Computed values

Crystal  Space group  Case  Method  Remark  Result
amorphous In-Ga-Zn oxide (In:Ga:Zn = 5:1:3)  -  O atom (bonded to 2 In and 1 Ga; to 3 In and 1 Ga without the defect; 3.85 Å from the defect) at interstitial H (charge +1; as a hydroxyl; nearest metals In at 2.5 Å, Ga at 2.5 Å, Zn at 2.9 Å, In at 2.9 Å and In at 3.1 Å)  r2SCAN  not checked against measurements; a learned potential made the glass; includes a lasting rearrangement of the glass; without the cell's charged background, about 0.2 eV higher per unit of positive charge; with the core hole its sign may differ  initial-state O 1s binding energy relative to the average for oxygen in the defect-free film 0.20 eV; initial-state O 1s core-level binding energy shift relative to the same atom in the defect-free structure -0.12 eV
defect complex of N_O and F near the interface of amorphous SiO₂ on amorphous InGaZnO₄  -  in the amorphous InGaZnO₄, 6.5 Å away from interface 1  HSE06  one site in one model; this method missed its lab check  isotropic 14N hyperfine splitting constant of the atom bearing the most spin density, in the +5 charge state 136.5 MHz
tetragonal (P42/nmc) HfO2 with Ti on 6.25% of the cation sites  -  clamped to the polar phase's (111) plane at -2% biaxial strain, in its own lowest orientation, one quasi-random Hf30Ti2O64 cell  HSE06 on r2SCAN+rVV10 geometries  not checked against measurements; the tetragonal cell is distorted, and is tetragonal only on average  energy of the highest filled state with respect to the polar Pca2_1 film's, with the anions as the alignment reference -0.10 eV; anion-aligned conduction band edge, with the polar Pca21 film's conduction band edge as zero 0.18 eV
ZrO₂ with the monoclinic P21/c structure, N incorporated on 3.12% of anion sites, O-site vacancies (1.56%) providing charge compensation  -  Zr₃₂O₆₁N₂ supercell in its lowest-energy orientation, clamped to the +2% biaxially strained (111) plane of the polar phase  r2SCAN  not checked against measurements  energy relative to the polar orthorhombic Pca2_1 film -16.5 meV per formula unit
hexagonal MoC  P-6m2  vacancy-mediated Au diffusion, substitutional on the Mo site, paired with V_Mo  optB86b-vdW on r2SCAN geometries  the same calculation in r2SCAN missed its lab check  Ea for diffusion at constant cv 2.56 eV
bare TiO₂-terminated tetragonal SrTiO₃(001) after adsorption of 2.5 HF per nm²  -  1.21 nm² surface cell  r2SCAN+rVV10  a rebuilt layer, which a real surface needn't reach; from a provisional projection  mean F-Sr ICOHP for added F bonded to 2 Sr and 2 Ti -0.65 eV; mean F–Sr BO from ICOBI for added F bound to 2 Sr and 2 Ti 0.06; F–Ti ICOHP averaged over added F coordinated to 2 Sr and 2 Ti -2.08 eV; ⟨ICOBI⟩_F–Ti bond order for added F with 2 Sr and 2 Ti neighbours 0.23
the reaction CH3CH2OH* → CH3CH2O* + H* on Ru(0001) precovered with 1.3 cod per nm²  -  1.59 nm² cell, cod: 1,5-cyclooctadiene  harmonic transition-state theory on optB88-vdW//rev-vdW-DF2  the same calculation in rev-vdW-DF2 missed its lab check on clean surfaces' barriers  log10 of the forward rate constant in s⁻¹ at 200 °C 7.6; log10 of the forward rate constant in s⁻¹ at 300 °C 8.4; log10 of the forward rate constant in s⁻¹ at 400 °C 9.1; log10 of the reverse rate coefficient in s⁻¹ per surface site at 300 °C, for unit coverages of the reacting species 2.3
a-InGaZnO (In:Ga:Zn = 1:3:6)  -  O atom (neighbours Ga at 1.78 Å (which has 4 O), Zn at 1.89 Å (4 O), Zn at 1.94 Å (4 O); H at 2.30 Å; 2.3 Å from the defect) at interstitial H (charge -1; as H on metal; nearest metals Zn at 1.6 Å, Zn at 1.8 Å, Zn at 2.6 Å, Ga at 2.9 Å and Ga at 3.4 Å)  HSE06 on r2SCAN geometries  such values missed their lab check; a learned potential made the glass; usually not the lowest form at this charge; includes a lasting rearrangement of the glass  ¹⁷O quadrupole coupling C_Q (eQV_zz/h) 5.49 MHz; asymmetry parameter η of the electric field gradient tensor 0.43